H3O⁺-assisted scission of the Hf–O bond of Hf(OH)3–OZr(OH)3, a cluster model of doped or mixed HfO2, by HF in aqueous solution, 3 further explicit waters, etchant at 1 mol/L, its parts already together, a second alternative to the lowest path found, a path on which the metal first binds the new group by LC-ωPBE-D3(BJ)/SMD//B3LYP-D4 (remark: this method missed its lab check; the metal has fewer neighbors than in many solids, so may react far more easily than its film; the metal may hold too few waters; ωB97M-V's barriers on metals are below measured ones; forms with a further bridge, which can be much lower, were left out) → ΔG‡(25 °C, largest rise from reactants or any earlier minimum) 59.7 kJ mol⁻¹
the aqueous cleavage of the Si-P bond of Si(OH)3-PH2 (a cluster model of phosphorus-doped silicon) by water, 3 further explicit waters, in pure water, an alternative to the lowest path found, direct path with no adduct by ωB97M-V/SMD//B3LYP-D4 (remark: this method missed its lab check) → ΔG‡(25 °C, largest rise from reactants or any earlier minimum) 112.5 kJ mol⁻¹
water-induced Si–Si bond scission in the Si(SiH3)(OH)2-SiH3 cluster model of silicon in aqueous solution, 1 further explicit water, in pure water, associative path by LC-ωPBE-D3(BJ)/SMD//B3LYP-D4 (remark: this method missed its lab check) → ΔG‡(25 °C, largest rise from reactants or any earlier minimum) 125.6 kJ mol⁻¹, base-10 logarithm of the per-bond Eyring rate (s⁻¹) in neat water at 25 °C -9.2
oxidation of the Ge–Si bond in the SiGe cluster model GeF3-SiH3 by H2O2 in aqueous solution, 3 further explicit waters, etchant at 1 mol/L, multistep oxidation by r2SCAN-D4/SMD//B3LYP-D4 (remark: this method missed its lab check; ωB97M-V's barriers for Ge and SiGe are far above those from measured etch rates) → largest free energy barrier at 25 °C measured from the reactants or any preceding on- or off-pathway minimum 28.3 kJ mol⁻¹
acid hydrolysis of the Si–N bond in the silicon nitride cluster model Si(NH2)3-NH2 by H3O⁺ in aqueous solution, 2 further explicit waters, etchant at 1 mol/L, an alternative to the lowest path found, associative path by PBE0-D3(BJ)/SMD//B3LYP-D4 (remark: this method missed its lab check; ωB97M-V's Si-N barriers are far below those from measured etch rates) → ΔG‡(25 °C, largest rise from reactants or any earlier minimum) 36.3 kJ mol⁻¹
aqueous cleavage of the Si-C bond of Si(OH)2F-CH2SiH3 (a cluster model of SiC or SiCO) by OH⁻ with N(CH3)4⁺, 3 further explicit waters, etchant at 1 mol/L, its parts already together, associative path by ωB97M-V/SMD//B3LYP-D4 (remark: this method missed its lab check) → ΔG‡(25 °C, largest rise from reactants or any earlier minimum) 114.6 kJ mol⁻¹, log10(k_Eyring/s⁻¹) per bond at 25 °C with 1 mol/L pre-associated etchant -7.3
HF-assisted H2O2 oxidation of the Si–H bond in SiH(SiH3)2-H in water (Si cluster model), 3 further explicit waters, etchant at 1 mol/L, its parts already together, one-step oxidation by LC-ωPBE-D3(BJ)/SMD//B3LYP-D4 (remark: this method missed its lab check) → ΔG‡(25 °C, largest rise from reactants or any earlier minimum) 164.9 kJ mol⁻¹, log10(k_Eyring/s⁻¹) per bond at 25 °C with 1 mol/L pre-associated etchant -16.1
combined attack of HF and H3O⁺ on an Al(NH2)2(NH3)-NHAl(NH2)2(NH3) cluster representing AlN with Al–N bond rupture in aqueous medium, 3 further explicit waters, etchant at 1 mol/L, its parts already together, a path on which the metal first binds the new group by r2SCAN-D4/SMD//B3LYP-D4 (remark: this method missed its lab check; the metal has fewer neighbors than in many solids, so may react far more easily than its film; the metal may hold too few waters; ωB97M-V's barriers on metals are below measured ones; forms with a further bridge, which can be much lower, were left out) → ΔG‡(25 °C, largest rise from reactants or any earlier minimum) 70.3 kJ mol⁻¹, log10(k_Eyring/s⁻¹) per bond at 25 °C with 1 mol/L pre-associated etchant 0.5
bond-breaking attack by aqueous OH⁻, with N(CH3)4⁺ present, on the Si–O bond of the low-k SiOCH model cluster Si(CH3)(OH)2–OSi(OH)3, 3 further explicit waters, etchant at 1 mol/L, its parts already together, associative path by ωB97M-V/C-PCM//B3LYP-D4 (remark: this method missed its lab check) → ΔG‡(25 °C, largest rise from reactants or any earlier minimum) 67.4 kJ mol⁻¹, log10(k_Eyring/s⁻¹) per bond at 25 °C with 1 mol/L pre-associated etchant 1.0
scission of the Si-N bond of Si(OH)3-NH2 (a Si3N4 model cluster) by HF2⁻ in aqueous solution, no further explicit waters, etchant at 1 mol/L, an alternative to the lowest path found, associative path by DLPNO-CCSD(T)/CBS//B3LYP-D4 plus ωB97M-V/SMD solvation (remark: this method missed its lab check; with so few waters the barrier may be far off; ωB97M-V's Si-N barriers are far below those from measured etch rates) → ΔG‡(25 °C, largest rise from reactants or any earlier minimum) 62.3 kJ mol⁻¹
aqueous Si-N bond-breaking etch reaction between two HF molecules and the Si(NHSiH3)(NH2)2-NH2 cluster model of SiN_x, 3 further explicit waters, etchant at 1 mol/L, its parts already together, associative path by PBE0-D3(BJ)/SMD//B3LYP-D4 (remark: this method missed its lab check; ωB97M-V's Si-N barriers are far below those from measured etch rates) → largest free energy barrier at 25 °C measured from the reactants or any preceding on- or off-pathway minimum 46.6 kJ mol⁻¹, log10(k_Eyring/s⁻¹) per bond at 25 °C with 1 mol/L pre-associated etchant 4.6
scission of the Si-N bond of Si(NHSiH3)(NH2)2-NH2 (a Si3N4 model cluster) by H2F3⁻ in aqueous solution, 3 further explicit waters, etchant at 1 mol/L, an alternative to the lowest path found, associative path by LC-ωPBE-D3(BJ)/SMD//B3LYP-D4 (remark: this method missed its lab check; ωB97M-V's Si-N barriers are far below those from measured etch rates) → ΔG‡(25 °C, largest rise from reactants or any earlier minimum) 28.8 kJ mol⁻¹